[r2SCAN] Yb2PtGe6 (space group Amm2): energy width ΔE of the hyperbolic window = 0.00 eV, mean ε2 over 800–2500 nm (interband only, no Drude term) = 47
[r2SCAN] Rh5Sn2Ge (space group Pbam): energy width ΔE of the hyperbolic window = 0.00 eV, mean ε2 over 800–2500 nm (interband only, no Drude term) = 41
[r2SCAN] Cu2CdMnS4 (space group I-42m): energy width ΔE of the hyperbolic window = 0.00 eV, mean ε2 over 800–2500 nm (interband only, no Drude term) = 12
[r2SCAN] Pd4Pt4Te (space group I4/mmm): energy width ΔE of the hyperbolic window = 0.00 eV, mean ε2 over 800–2500 nm (interband only, no Drude term) = 77
[r2SCAN] Pt4CuZn (space group P4/mmm): energy width ΔE of the hyperbolic window = 0.00 eV, mean ε2 over 800–2500 nm (interband only, no Drude term) = 37
[r2SCAN] Zr4NbN4 (space group I4/m): energy width ΔE of the hyperbolic window = 0.00 eV, mean ε2 over 800–2500 nm (interband only, no Drude term) = 44
[r2SCAN] Sr5Ag4In (space group P4/mmm): energy width ΔE of the hyperbolic window = 0.00 eV, mean ε2 over 800–2500 nm (interband only, no Drude term) = 17
[r2SCAN] LaZnSn (space group P6_3/mmc): energy width ΔE of the hyperbolic window = 0.00 eV, mean ε2 over 800–2500 nm (interband only, no Drude term) = 21
[r2SCAN] Rh4IrPd (space group P4/mmm): energy width ΔE of the hyperbolic window = 0.00 eV, mean ε2 over 800–2500 nm (interband only, no Drude term) = 77
[r2SCAN] V7Co (space group I4/mmm): energy width ΔE of the hyperbolic window = 0.00 eV, mean ε2 over 800–2500 nm (interband only, no Drude term) = 69
[r2SCAN] Mg2Cu3Ge (space group P63/mmc): energy width ΔE of the hyperbolic window = 0.00 eV, mean ε2 over 800–2500 nm (interband only, no Drude term) = 24
[r2SCAN] Au2ZnBi (space group P2_1/m): energy width ΔE of the hyperbolic window = 0.00 eV, mean ε2 over 800–2500 nm (interband only, no Drude term) = 51
[r2SCAN] PtCuAl (space group C2/m): energy width ΔE of the hyperbolic window = 0.00 eV, mean ε2 over 800–2500 nm (interband only, no Drude term) = 29
[r2SCAN] HfPd2Zn (space group P4/mmm): energy width ΔE of the hyperbolic window = 0.00 eV, mean ε2 over 800–2500 nm (interband only, no Drude term) = 31
[r2SCAN] ScHfRh2 (space group P4/mmm): energy width ΔE of the hyperbolic window = 0.00 eV, mean ε2 over 800–2500 nm (interband only, no Drude term) = 20
[r2SCAN] MgIn2Al (space group P4mm): energy width ΔE of the hyperbolic window = 0.00 eV, mean ε2 over 800–2500 nm (interband only, no Drude term) = 84